Within r2SCAN meta-GGA, BaSiF6 (#225) is found to have an electron effective mass of 0.63 m_e. Sn2SiTeSe2S (#8) was studied in r2SCAN meta-GGA, where its electron effective mass equals 0.62 m_e.